Calculated properties

## RuSeS (P2_13), Rh replacing Ru
the study of a defect (r2SCAN, against HSE06's band edges) results
defect's formation energy in mid-gap, under the growth that favours it: -0.70 eV

## TiBe4 (I4/mmm), (110) surface
r²SCAN results
work function: 4.6 eV